DFT results

At the r²SCAN level, tetragonal Ti3TaIr2 in P4/mmm shows an absorption of a small sphere in water (400 to 700 nm) of 12 μm²/μm³ and an absorption of a small sphere in water (700 to 1350 nm) of 4.4 μm²/μm³. According to r²SCAN, La8CoRhPt2 in P2/m has an electrons per atom (filled shells, Rh 4d) of 8.3, a band centre from the Fermi level (filled shells, Rh 4d) of -2.85 eV, an electrons per atom (filled shells, Pt 5d) of 8.8 and a band centre from the Fermi level (filled shells, Pt 5d) of -3.94 eV. At the r²SCAN level, orthorhombic CaLaNi2Pt6B2 in Cmmm shows a states at Fermi level with spin-orbit coupling of 0.49 per eV per atom and a cohesive energy with spin-orbit coupling of 5.51 eV/atom. According to r²SCAN, YRhBi in Pnma has a resistivity times mean free path along worst axis of 28.4 ×10⁻¹⁶ Ω m².